Simulation summary

Task: estimate the HSE06 result for CaVNiAs2 (I-4m2).
Answer: theoretical energy band gap 0.00 eV

Task: estimate the PBEsol result for MgTi3N (Pm-3m) (keeping the MgZr3N lattice).
Answer: density of states within about 0.2 eV of the Fermi energy 0.920 states/eV per atom

Q: What does rVV10 give for Hf2ZrSSe5 (Cm) (+2% biaxial strain in the (001) plane)?
A: The lowest Γ-point phonon frequency excluding acoustic modes (imaginary reported as negative) is 49.87 cm^-1.

Task: estimate the HSEsol result for InScCu2O2Te2 (P4mm) (under 15 GPa pressure).
Answer: density of states within about 0.2 eV of the Fermi energy 0.166 states/eV per atom